Crystal	Case	Functional	Remark	C 1s binding energy (referenced to the vacuum level of the adsorbate-free surface, calibrated to one measured line) [eV]
SiO₂ (amorphous, Si-CH₃ coverage 4.1 nm⁻²)	C atom (in CHF2; bonded to H and 2 F, and to C of the surface) of reacted CF2 (turned into CHF2 (with H from the slab, on C)), coverage 0.69 per nm²	HSE06 ΔSCF on r²SCAN+rVV10 geometries	its lab check passed, but had no case like this; one small patch, and a learned potential made the glass; other products may be lower	294.73